Calculated properties

PBE predicts that Al2 In1 Ni1 in P2/m ((001)-plane biaxial strain: -1.2%) (remark: doubtful) has an electronic density of states near the Fermi level (within about 0.2 eV) of 0.289 states/eV per atom and a strain energy of 1.647 meV atom⁻¹.
PW91 predicts that Al1 Co1 Ta1 Ti1 in Pmmm has an electronic density of states near the Fermi level (within about 0.2 eV) of 1.043 states/eV per atom and a mean Fermi speed of 3.398 10⁵ m/s.